According to DFT-r2SCAN, Zr_{Nb} in TiNbWO8 (titanium niobium tungsten oxide) (space group Amm2, No. 38) (1 in 4) has a unit cell dimension a of 3.824 Å, a b lattice parameter of 6.616 Å, a lattice parameter c of 10.30 Å, an average distance from the impurity site to the 7 nearest atoms of 2.131 Å and a volume change per atom of 1.298 %. According to DFT-PBEsol, Vac_{Sc}× in a sheet of ScBiTe3 (scandium bismuth telluride) (35-atom cell) (remark: doubtful) has an E_vac − E_F of 5.80 eV. At the WC level, Vac_{N}× (site 2 of 2) in Al2NP (space group P3m1, No. 156) (32-atom cell) (remark: doubtful) shows a net spin magnetisation per cell of 0.941 μB. According to vdW-DF2, intermetallic Ti2Pd3(100) surface (space group Cmcm, No. 63) (14.1 Å film) has an E_vac − E_F of 5.20 eV. At the DFT-r2SCAN level, YCo2BGe(100) surface (space group I4mm, No. 107) (3.7 Å film) shows a calculated bandgap of 0.00 eV. At the DFT-r2SCAN level, AuAg2SiSe4(100) surface (space group I-42m, No. 121) (8.7 Å film) shows an average nearest-neighbor distance ⟨d_NN⟩ of 2.367 Å, a geometric slab thickness excluding atomic radii of 8.699 Å and a closest atom–atom distance of 2.218 Å. At the vdW-DF2 level, an atomically thin sheet of vanadium ditelluride (VTe2) (space group R3m, No. 160) (1 layer) (remark: doubtful: it includes the strain energy of another functional's geometry) shows a formation energy per atom of -0.10 eV per atom. At the PET-OMAD-S (machine-learned potential) level, intermetallic La3Pt4Zn3Cd (space group Cm, No. 8) shows a formation energy per atom of -0.83 eV per atom. According to DFT (LDA), intermetallic Nb5VIrAu (space group Pmm2, No. 25) (remark: doubtful: it includes the strain energy of another functional's geometry) has an alloy formation enthalpy from the Pm-3 parent compounds V6IrAu and Nb6IrAu of 32.25 meV atom⁻¹. At the WC level, double perovskite K2LiAlH6 shows a calculated largest spacing between adjacent energy levels near the Fermi level of 2.345 eV and a calculated HOMO-LUMO energy gap ΔE_HL of 2.345 eV. According to HISS, intermetallic Ta5Pt(100) surface (space group C2/m, No. 12) (9.6 Å film) (remark: doubtful: the cells may differ in a second way, such as a distortion that only some of them made, so their differences needn't come from the stated change) has a near-Fermi-level density of states (DOS, window half-width ≈ 0.2 eV) of 0.724 states/eV per atom. At the DFT-HSE06 level, intermetallic Pt2AuCu(11-20) surface (space group P63/mmc, No. 194) (4.1 Å film) (remark: doubtful) shows a near-Fermi-level density of states (DOS, window half-width ≈ 0.2 eV) of 0.583 states/eV per atom. According to r²SCAN+D3(BJ)-ATM, NaHgF3 (sodium mercury fluoride) (space group R3c, No. 161) has an electron effective mass m* of 0.49 m_0. At the DFT-r2SCAN level, Vac_{H}× in K2MgCoH6 (potassium magnesium cobalt hydride) (space group P-3, No. 147) (30-atom cell) shows an average outward relaxation of the first-neighbor shell around the defect of 0.118 Å and a maximum atomic displacement in the host lattice of 0.177 Å. According to SCAN+rVV10, intermetallic WZnAl2(100) surface (space group I-4m2, No. 119) (9.2 Å film) has a near-Fermi-level density of states (DOS, window half-width ≈ 0.2 eV) of 0.415 states/eV per atom. According to MACE-MPA-0 (machine-learned potential), the (010) face of TiTaO4 (titanium tantalum oxide) (space group P21/c, No. 14) (9.4 Å film) has a surface formation energy of 0.75 J/m2.